DFT results

According to r2SCAN+rVV10, AlCl3-adsorbed hydroxylated bixbyite Y2O3 (111) surface, 3.1 bridging OH groups/nm² (not dissociated, surface concentration 0.52E14 cm-2) has a shortest bond from adsorbate Cl to surface Y of 2.95 Å, a shortest bond from adsorbate Al to surface O of 1.73 Å, a shortest O-H···Cl hydrogen bond length, from surface H to acceptor Cl of 2.41 Å and a largest change in Al–Cl bond distance upon adsorption of 0.152 Å.